DFT results

When Sc₅S₇ (C2/m, No. 12) is calculated with r2SCAN, the elongation of the crystal's equilibrium form is 1.01, the Wulff shape flatness is 1.233, the percentage of total facet area from the dominant form in the equilibrium morphology is 42 %, the weighted surface energy of the Wulff shape is 0.63 J/m², the formation energy E_f of 5 nm NPs is -2.054 eV atom⁻¹ and the Wulff crystal sphericity is 0.88. We ran r2SCAN+rVV10 on scheelite-type CaZnF₄ and found that its elongation of the crystal's equilibrium form is 1, its Wulff shape flatness is 1.041, its percentage of total facet area from the dominant form in the equilibrium morphology is 37 %, its weighted surface energy of the Wulff shape is 0.75 J/m², its formation energy E_f of 5 nm NPs is -3.367 eV atom⁻¹ and its Wulff crystal sphericity is 0.95. When Ti4GeSi7 (P-1) is calculated with r2SCAN, the elongation of the crystal's equilibrium form is 1.04, the Wulff shape flatness is 1.02, the weighted surface energy of the Wulff shape is 1.591 J/m², the formation energy E_f of 5 nm NPs is -0.339 eV atom⁻¹ and the Wulff crystal sphericity is 0.94. When SrIr₂Ga₃ (Cmcm, No. 63) is calculated with r2SCAN, the elongation of the crystal's equilibrium form is 1.3, the Wulff shape flatness is 1.03, the percentage of total facet area from the dominant form in the equilibrium morphology is 31.1 %, the weighted surface energy of the Wulff shape is 1.19 J/m², the formation energy E_f of 5 nm NPs is -0.465 eV atom⁻¹ and the Wulff crystal sphericity is 0.94. When Ba₂Bi (I4/mmm, No. 139) is calculated with r2SCAN, the elongation of the crystal's equilibrium form is 1.03, the Wulff shape flatness is 1, the percentage of total facet area from the dominant form in the equilibrium morphology is 34 %, the weighted surface energy of the Wulff shape is 0.37 J/m², the formation energy E_f of 5 nm NPs is -0.855 eV atom⁻¹ and the Wulff crystal sphericity is 0.91. We ran r2SCAN+rVV10 on Fe₃Co (P4/mmm, No. 123) and found that its elongation of the crystal's equilibrium form is 1, its Wulff shape flatness is 1, its weighted surface energy of the Wulff shape is 3.082 J/m², its formation energy E_f of 5 nm NPs is 0.141 eV atom⁻¹ and its Wulff crystal sphericity is 0.98. When BaAu₂ (P6/mmm, No. 191) is calculated with r2SCAN+rVV10, the elongation of the crystal's equilibrium form is 1, the Wulff shape flatness is 1.22, the weighted surface energy of the Wulff shape is 0.727 J/m², the formation energy E_f of 5 nm NPs is -0.608 eV atom⁻¹ and the Wulff crystal sphericity is 0.92. When BYF (BaY₂F₈) (C2/m, No. 12) is calculated with r2SCAN+rVV10, the elongation of the crystal's equilibrium form is 1.03, the Wulff shape flatness is 1.05, the percentage of total facet area from the dominant form in the equilibrium morphology is 26 %, the weighted surface energy of the Wulff shape is 0.782 J/m², the formation energy E_f of 5 nm NPs is -4.396 eV atom⁻¹ and the Wulff crystal sphericity is 0.93. We ran r2SCAN on Gd₆FeBi₂ (P-62m, No. 189) and found that its elongation of the crystal's equilibrium form is 1.15, its Wulff shape flatness is 1, its percentage of total facet area from the dominant form in the equilibrium morphology is 42 %, its weighted surface energy of the Wulff shape is 0.91 J/m², its formation energy E_f of 5 nm NPs is -0.346 eV atom⁻¹ and its Wulff crystal sphericity is 0.96. We ran r2SCAN+rVV10 on Sc6SbS4 (Cmcm) and found that its elongation of the crystal's equilibrium form is 1.2, its Wulff shape flatness is 1.057, its percentage of total facet area from the dominant form in the equilibrium morphology is 56 %, its weighted surface energy of the Wulff shape is 1.03 J/m², its formation energy E_f of 5 nm NPs is -1.635 eV atom⁻¹ and its Wulff crystal sphericity is 0.88. When La₂N (R-3m, No. 166) is calculated with r2SCAN+D4, the elongation of the crystal's equilibrium form is 1, the Wulff shape flatness is 1.17, the percentage of total facet area from the dominant form in the equilibrium morphology is 34 %, the weighted surface energy of the Wulff shape is 0.81 J/m², the formation energy E_f of 5 nm NPs is -0.885 eV atom⁻¹ and the Wulff crystal sphericity is 0.96. When Gd₃N₂Se (P-3m1, No. 164) is calculated with r2SCAN, the elongation of the crystal's equilibrium form is 1.06, the Wulff shape flatness is 1, the percentage of total facet area from the dominant form in the equilibrium morphology is 100 %, the weighted surface energy of the Wulff shape is 0.80 J/m², the formation energy E_f of 5 nm NPs is -1.709 eV atom⁻¹ and the Wulff crystal sphericity is 0.81. We ran r2SCAN on Ba4Nb2WO12 (R3m) and found that its elongation of the crystal's equilibrium form is 1. When Ho₄In₃ (R-3, No. 148) is calculated with r2SCAN+rVV10, the elongation of the crystal's equilibrium form is 1.01, the Wulff shape flatness is 1, the percentage of total facet area from the dominant form in the equilibrium morphology is 34 %, the weighted surface energy of the Wulff shape is 1.22 J/m², the formation energy E_f of 5 nm NPs is -0.292 eV atom⁻¹ and the Wulff crystal sphericity is 0.95. When lanthanum scandate (LaScO₃) (R-3c, No. 167) is calculated with r2SCAN+rVV10, the elongation of the crystal's equilibrium form is 1, the Wulff shape flatness is 1.083, the percentage of total facet area from the dominant form in the equilibrium morphology is 44 %, the weighted surface energy of the Wulff shape is 1.42 J/m², the formation energy E_f of 5 nm NPs is -3.727 eV atom⁻¹ and the Wulff crystal sphericity is 0.94. We ran r2SCAN on Hg₃Cd₂ (Fdd2, No. 43) (remark: with most of the surface rearranged) and found that its elongation of the crystal's equilibrium form is 1.05, its Wulff shape flatness is 1.08, its percentage of total facet area from the dominant form in the equilibrium morphology is 41 %, its weighted surface energy of the Wulff shape is 0.35 J/m², its formation energy E_f of 5 nm NPs is 0.082 eV atom⁻¹ and its Wulff crystal sphericity is 0.94. When Sc₃Te₂Se (C2/m, No. 12) is calculated with r2SCAN+rVV10, the elongation of the crystal's equilibrium form is 1.01, the Wulff shape flatness is 1, the percentage of total facet area from the dominant form in the equilibrium morphology is 61 %, the weighted surface energy of the Wulff shape is 0.662 J/m² and the formation energy E_f of 5 nm NPs is -1.344 eV atom⁻¹. We ran r2SCAN on Sc₂Ir₁₂Si₇ (P-6, No. 174) and found that its elongation of the crystal's equilibrium form is 1, its Wulff shape flatness is 1.068, its weighted surface energy of the Wulff shape is 2.23 J/m², its formation energy E_f of 5 nm NPs is -0.594 eV atom⁻¹ and its Wulff crystal sphericity is 0.95. We ran r2SCAN on Zr4Pd2N (Fd-3m) and found that its elongation of the crystal's equilibrium form is 1, its Wulff shape flatness is 1, its weighted surface energy of the Wulff shape is 2.04 J/m², its formation energy E_f of 5 nm NPs is -0.744 eV atom⁻¹ and its Wulff crystal sphericity is 0.99. We ran r2SCAN on ScZr₃ (P6₃/mmc, No. 194) and found that its elongation of the crystal's equilibrium form is 1.07, its Wulff shape flatness is 1, its percentage of total facet area from the dominant form in the equilibrium morphology is 40.6 %, its weighted surface energy of the Wulff shape is 1.71 J/m², its formation energy E_f of 5 nm NPs is 0.301 eV atom⁻¹ and its Wulff crystal sphericity is 0.97. We ran r2SCAN on Sc₅Ge₃ (P6₃/mcm, No. 193) and found that its elongation of the crystal's equilibrium form is 1, its Wulff shape flatness is 1.26, its percentage of total facet area from the dominant form in the equilibrium morphology is 28 %, its weighted surface energy of the Wulff shape is 1.514 J/m², its formation energy E_f of 5 nm NPs is -0.683 eV atom⁻¹ and its Wulff crystal sphericity is 0.97. We ran r2SCAN on Zr₂Al₃C₄ (P6₃/mmc, No. 194) and found that its elongation of the crystal's equilibrium form is 1, its Wulff shape flatness is 1.16, its weighted surface energy of the Wulff shape is 2.07 J/m² and its formation energy E_f of 5 nm NPs is -0.398 eV atom⁻¹. We ran r2SCAN+rVV10 on YbAuSi (Imm2, No. 44) and found that its elongation of the crystal's equilibrium form is 1.04, its Wulff shape flatness is 1.17, its percentage of total facet area from the dominant form in the equilibrium morphology is 43 %, its weighted surface energy of the Wulff shape is 1.313 J/m², its formation energy E_f of 5 nm NPs is -0.628 eV atom⁻¹ and its Wulff crystal sphericity is 0.93. When La₅Pt₂O₁₂ (C2/m, No. 12) is calculated with r2SCAN+rVV10, the elongation of the crystal's equilibrium form is 1.08, the Wulff shape flatness is 1.332, the percentage of total facet area from the dominant form in the equilibrium morphology is 36 %, the weighted surface energy of the Wulff shape is 1.22 J/m², the formation energy E_f of 5 nm NPs is -2.608 eV atom⁻¹ and the Wulff crystal sphericity is 0.92. We ran r2SCAN on HfCuGe (Pnma, No. 62) and found that its elongation of the crystal's equilibrium form is 1.02, its Wulff shape flatness is 1.03, its percentage of total facet area from the dominant form in the equilibrium morphology is 30 %, its weighted surface energy of the Wulff shape is 1.70 J/m², its formation energy E_f of 5 nm NPs is -0.323 eV atom⁻¹ and its Wulff crystal sphericity is 0.95. We ran r2SCAN on NbCo2B4 (Immm) and found that its elongation of the crystal's equilibrium form is 1.06, its Wulff shape flatness is 1.01, its percentage of total facet area from the dominant form in the equilibrium morphology is 58 %, its weighted surface energy of the Wulff shape is 2.69 J/m², its formation energy E_f of 5 nm NPs is -0.298 eV atom⁻¹ and its Wulff crystal sphericity is 0.92. When Hf2ZrN2 (R-3m) is calculated with r2SCAN, the elongation of the crystal's equilibrium form is 1.13, the Wulff shape flatness is 1, the percentage of total facet area from the dominant form in the equilibrium morphology is 94 %, the weighted surface energy of the Wulff shape is 1.755 J/m², the formation energy E_f of 5 nm NPs is -1.391 eV atom⁻¹ and the Wulff crystal sphericity is 0.83. We ran r2SCAN+rVV10 on Ba₆Bi₃O₂ (I4/mmm, No. 139) and found that its elongation of the crystal's equilibrium form is 1, its Wulff shape flatness is 1.543, its percentage of total facet area from the dominant form in the equilibrium morphology is 40 %, its weighted surface energy of the Wulff shape is 0.47 J/m², its formation energy E_f of 5 nm NPs is -1.626 eV atom⁻¹ and its Wulff crystal sphericity is 0.88. When Th2CN (R-3m) is calculated with r2SCAN, the elongation of the crystal's equilibrium form is 1, the Wulff shape flatness is 1.03, the weighted surface energy of the Wulff shape is 1.006 J/m², the formation energy E_f of 5 nm NPs is -0.934 eV atom⁻¹ and the Wulff crystal sphericity is 0.83. We ran r2SCAN on Fe₁₁Co₅ (P4/mmm, No. 123) and found that its elongation of the crystal's equilibrium form is 1, its Wulff shape flatness is 1.001, its weighted surface energy of the Wulff shape is 2.77 J/m², its formation energy E_f of 5 nm NPs is 0.091 eV atom⁻¹ and its Wulff crystal sphericity is 0.97. We ran r2SCAN on CaRh6Ge4 (P-6m2) and found that its elongation of the crystal's equilibrium form is 1, its Wulff shape flatness is 1.073, its percentage of total facet area from the dominant form in the equilibrium morphology is 48 %, its weighted surface energy of the Wulff shape is 1.71 J/m², its formation energy E_f of 5 nm NPs is -0.500 eV atom⁻¹ and its Wulff crystal sphericity is 0.97. We ran r2SCAN on Zr₅Ge₃ (P6₃/mcm, No. 193) and found that its elongation of the crystal's equilibrium form is 1, its Wulff shape flatness is 1.11, its percentage of total facet area from the dominant form in the equilibrium morphology is 38 %, its weighted surface energy of the Wulff shape is 1.837 J/m², its formation energy E_f of 5 nm NPs is -0.588 eV atom⁻¹ and its Wulff crystal sphericity is 0.96.